Simulation summary

Formula & Symmetry & Case & Functional & Result \\
\hline
(101̄0) hexagonal La₃RhPt₂Sn₃ surface & P6̄2m, #189 & slab thickness = 6.6 Å & r2SCAN+SOC & density of states N(E) averaged over approximately EF ± 0.2 eV 0.577 states/eV per atom \\
(100) tetragonal Zr₂PdAl₂ surface & P4/mbm, #127 & slab thickness = 9.7 Å & EAM (force field) & surface formation energy 1.20 J m⁻² \\